GePtTe (P2<sub>1</sub>3), neutral vacancy on the tellurium sublattice, 24-atom cell, from the pure elements by r2SCAN → defect formation energy 2.36 eV
Al<sub>3</sub>As<sub>4</sub>In<sub>4</sub>P<sub>3</sub> (P1), neutral arsenic-on-indium antisite (site 2 of 4), 42-atom cell, from the pure elements by PET-OMat-S (machine-learned potential) → defect formation energy 1.28 eV
AlZn (P4/nmm), neutral vacancy on the zinc sublattice, 32-atom cell, Zn-rich by optB88-vdW (remark: doubtful: it includes the strain energy of another functional's geometry) → defect formation energy 0.42 eV
Se<sub>10</sub>Sn<sub>3</sub>Zr<sub>2</sub> (C2/m), neutral hydrogen interstitial, 30-atom cell, from the pure elements by SG4 (remark: doubtful: it includes the strain energy of another functional's geometry) → defect formation energy 0.40 eV
Ca2Pt3AuGe4 (P-4m2), neutral Ge vacancy (site 2 of 3), 30-atom cell, from the pure elements by PET-OMAD-S (machine-learned potential) → defect formation energy 1.44 eV
As<sub>2</sub>GaIn<sub>6</sub>Sb<sub>5</sub> (Cm), neutral vacancy on the arsenic sublattice (next to 3 Ga and 1 In), 42-atom cell, from the pure elements by r2SCAN → defect formation energy 2.14 eV
Pd<sub>5</sub>SiSn (P4/mmm), neutral vacancy on the silicon sublattice, 28-atom cell, from the pure elements by SCAN+rVV10 (remark: doubtful: it includes the strain energy of another functional's geometry) → defect formation energy 4.43 eV
MgCd3Zn2O6 (Cm), neutral O vacancy (site 6 of 6), 24-atom cell, from the pure elements by LDA (remark: doubtful: it includes the strain energy of another functional's geometry) → defect formation energy 4.11 eV
In2GaAl3As6 (P31m), neutral Al-on-As antisite (next to 1 Al, 1 Ga and 2 In), 36-atom cell, from the pure elements by HSE06 (remark: doubtful: it includes the strain energy of another functional's geometry) → defect formation energy 3.29 eV
B<sub>4</sub>ScY (P6/mmm), neutral yttrium-on-scandium antisite, 24-atom cell, from the pure elements by r2SCAN → defect formation energy 1.12 eV
In<sub>2</sub>S<sub>3</sub> (Fddd), neutral vacancy on the indium sublattice (site 1 of 2), 40-atom cell, S-rich by r2SCAN+D4 (remark: doubtful: it includes the strain energy of another functional's geometry) → defect formation energy 3.62 eV
IrSiTa (Pnma), neutral carbon interstitial, 24-atom cell, from the pure elements by MACE-MPA-0 (machine-learned potential) → defect formation energy 1.78 eV
Ir2RhCo4Ni (P4/mmm), neutral Ir vacancy (next to 8 Co and 4 Ni), 32-atom cell, from the pure elements by LDA (remark: doubtful: it includes the strain energy of another functional's geometry) → defect formation energy 3.12 eV
Br<sub>3</sub>KSr (R-3), neutral vacancy on the bromine sublattice, 30-atom cell, from the pure elements by r2SCAN → defect formation energy 4.50 eV
CaPd<sub>2</sub>Sn (Pmmn), neutral palladium-on-tin antisite, 32-atom cell, from the pure elements by mBEEF (remark: doubtful: it includes the strain energy of another functional's geometry) → defect formation energy 1.39 eV
CuFePt<sub>6</sub> (Fm-3m), neutral vacancy on the iron sublattice, 32-atom cell, from the pure elements by TM (remark: not the ground state; doubtful: it includes the strain energy of another functional's geometry) → defect formation energy 1.96 eV
CsI<sub>4</sub>RbTl<sub>2</sub> (P2/m), neutral vacancy on the thallium sublattice (site 2 of 2), 32-atom cell, from the pure elements by MACE-MPA-0 (machine-learned potential) → defect formation energy 1.11 eV
La3Te4 (I-43d), neutral Ar interstitial, 28-atom cell, Te-rich by PBEsol → defect formation energy 4.17 eV
Ca<sub>2</sub>Pd<sub>9</sub>Zr (P4/mmm), neutral palladium self-interstitial, 24-atom cell, from the pure elements by PET-OMat-S (machine-learned potential) → defect formation energy 1.80 eV
Al<sub>3</sub>Mg<sub>2</sub>Rh (P6<sub>3</sub>/mmc), neutral magnesium-on-rhodium antisite, 36-atom cell, from the pure elements by HSE06 (remark: doubtful: it includes the strain energy of another functional's geometry) → defect formation energy 3.31 eV
Cl<sub>6</sub>Fr<sub>2</sub>InLi (Fm-3m), neutral vacancy on the chlorine sublattice, 30-atom cell, from the pure elements by HSE06 (remark: doubtful: it includes the strain energy of another functional's geometry) → defect formation energy 2.71 eV
As<sub>2</sub>Cu<sub>4</sub>Sr (P4<sub>2</sub>/mnm), neutral arsenic self-interstitial, 28-atom cell, from the pure elements by HSE06 (remark: doubtful: it includes the strain energy of another functional's geometry) → defect formation energy 2.84 eV
V<sub>4</sub>W<sub>3</sub> (I4/mmm), neutral vacancy on the tungsten sublattice (14-fold site), 35-atom cell, V-rich by PBEsol → defect formation energy 3.65 eV
VNi7 (P-6m2), neutral V-on-Ni antisite (site 1 of 3), 24-atom cell, Ni-rich by r2SCAN → defect formation energy -1.18 eV
C<sub>5</sub>Hf<sub>2</sub>Ti<sub>6</sub> (Cm), neutral vacancy on the hafnium sublattice (3-fold site), 26-atom cell, from the pure elements by LDA (remark: doubtful: it includes the strain energy of another functional's geometry) → defect formation energy 4.97 eV
MgSe<sub>2</sub>Te<sub>4</sub>Zn<sub>5</sub> (P3m1), neutral magnesium-on-selenium antisite (site 2 of 2), 36-atom cell, from the pure elements by WC (remark: doubtful: it includes the strain energy of another functional's geometry) → defect formation energy 4.32 eV
AuGa<sub>4</sub>La<sub>2</sub>Rh<sub>3</sub> (P-4m2), neutral vacancy on the gallium sublattice (site 1 of 3), 30-atom cell, from the pure elements by r2SCAN → defect formation energy 1.57 eV
Cl<sub>6</sub>GeMnTl<sub>2</sub> (R-3), neutral germanium-on-thallium antisite, 30-atom cell, from the pure elements by HSE06 (remark: not the ground state; doubtful: it includes the strain energy of another functional's geometry) → defect formation energy 2.98 eV
GaMnNiRh (F-43m), neutral gallium-on-nickel antisite, 32-atom cell, from the pure elements by r2SCAN → defect formation energy 1.16 eV
HfMoPt<sub>4</sub>Si<sub>6</sub> (Pm), neutral oxygen interstitial, 24-atom cell, from the pure elements by r2SCAN → defect formation energy -1.72 eV
Be<sub>2</sub>S<sub>4</sub>Se<sub>3</sub>Zn<sub>5</sub> (R3m), neutral vacancy on the zinc sublattice (site 4 of 5), 56-atom cell, from the pure elements by PBEsol (remark: doubtful) → defect formation energy 2.81 eV
Al<sub>2</sub>GaHf (I4/mmm), neutral gallium-on-aluminum antisite, 36-atom cell, from the pure elements by PET-OMat-S (machine-learned potential) → defect formation energy 0.01 eV